Computed values

FeSeS (space group Pmn21) (at 300 K) was studied in DFT (r2SCAN), where its lattice thermal conductivity equals 26 W/(m·K), its phonon thermal conductivity of the isotopically pure crystal equals 29 W/(m·K), its lattice thermal conductivity κL for 100 nm grains equals 15 W/(m·K), its lattice thermal diffusivity (D_lat) equals 11 mm²/s, its isochoric heat capacity Cv equals 2.40 MJ/(m³ K) and its heat-capacity-weighted relative anharmonic linewidth (% of phonon frequency) equals 0.25.
Within r2SCAN+rVV10, Cs2Te5 (space group Cmcm) is found to have a single-axis rms displacement u_rms (Cs, 0 K) of 0.051 Å and a single-axis rms displacement u_rms (Te, 0 K) of 0.047 Å.
CaMgF4 (space group C2/c) (at 300 K) was studied in DFT (r2SCAN), where its phonon frequency at 50% of cumulative κ_lat (grain size 100 nm) equals 100 cm-1 and its phonon frequency at 90% of cumulative κ_lat (grain size 100 nm) equals 305 cm-1.
Within DFT (r2SCAN), AgAlGeS4 (space group I-4) (absolute temperature 600 K) is found to have a Λ_median of heat-carrying phonons of 27 nm, a median velocity of the phonons responsible for heat conduction of 2.1 km s⁻¹ and a median relaxation time of heat-carrying phonons of 11 ps.
Within r2SCAN+U, olivine MgMnO4Si (absolute temperature 300 K) is found to have a Λ_median of heat-carrying phonons of 21 nm, a median velocity of the phonons responsible for heat conduction of 3.7 km s⁻¹ and a median relaxation time of heat-carrying phonons of 5.9 ps.
Within DFT (r2SCAN), AgInS4Zr (space group Imma) is found to have an average phonon frequency of the Ag atoms of 79 cm-1, an average phonon frequency of the In atoms of 106 cm-1, an average phonon frequency of the Zr atoms of 135 cm-1 and an average phonon frequency of the S atoms of 238 cm-1.
Within DFT (r2SCAN), Mg2ZnMoN4 (space group I-42m) (at 300 K) is found to have a phonon frequency at 50% of cumulative κ_lat (grain size 100 nm) of 100 cm-1 and a phonon frequency at 90% of cumulative κ_lat (grain size 100 nm) of 248 cm-1.
Within DFT (r2SCAN), Cu2MnSiSe4 (space group Pmn21) is found to have a barrier height for polarisation switching, upper bound of 191 meV per atom, an upper bound on the polar well depth of 191 meV per atom, an upper bound on the theoretical polarization switching field of 61.8 MV/cm and a total-energy difference E(nonpolar reference) − E(polar) of 191 meV per atom.